When bcc Al (at 5 GPa) is calculated with HSEsol, the density of states within about 0.2 eV of the Fermi level is 0.343 states/eV per atom and the mean Fermi velocity is 18.34 10⁵ m/s.
When CaPdSi$_{2}$Ge (space group I4mm, no. 107) is calculated with HISS, the density of states within about 0.2 eV of the Fermi level is 0.239 states/eV per atom.
When intermetallic Mn$_{2}$Au$_{3}$Al (space group P4mm, no. 99) is calculated with PBEsol, the density of states within about 0.2 eV of the Fermi level is 0.577 states/eV per atom, the spin polarisation near the Fermi level is -47.10 % and the largest spin moment on one atom is 3.778 μB.
When PtNi7 (space group P-6m2) (+1% uniaxial strain along [11-20]) is calculated with r²SCAN, the density of states within about 0.2 eV of the Fermi level is 1.510 states/eV per atom, the spin polarisation near the Fermi level is -79.99 % and the largest spin moment on one atom is 0.773 μB.